DFT results

Q: What does DFT-r2SCAN give for MnCo4Pd (P2/m)?
A: The volume is 12 Å³/atom.

Task: estimate the DFT-HSE06 result for the (100) surface of CsMgBi (P4/nmm) (12.5 Å film).
Answer: electron affinity 2.5 eV

Task: estimate the DFT-r2SCAN result for O substituting for C (site 2 of 2) in Zr5C4N (C2/m) (substituted fraction x = 1/12).
Answer: substitution energy -4.2 eV

Task: estimate the WC result for a (110)-oriented Ba2As surface (Fm-3m) (16.4-Å-thick slab).
Answer: work function 2.3 eV

Q: What does r²SCAN+rVV10 give for Sr2Pd2Ag (P4/mbm)?
A: The density of states within about 0.4 eV of the Fermi level is 0.425 states/eV per atom.

Q: What does DFT-r2SCAN give for the neutral C self-interstitial in Hf3C2Sb (P6_3/mmc) (supercell size: 36 atoms)?
A: The largest shift of a host atom is 0.194 Å.

Q: What does DFT-PBEsol give for a (010)-oriented sodium nickel oxide surface (P2_1/c) (4.5-Å-thick slab)?
A: The surface energy is 1.1 J/m2.

Task: estimate the MACE-MPA-0 (machine-learned potential) result for a (100)-oriented NiCu2Si surface (I-4m2) (3.6-Å-thick slab).
Answer: surface energy 1.3 J/m2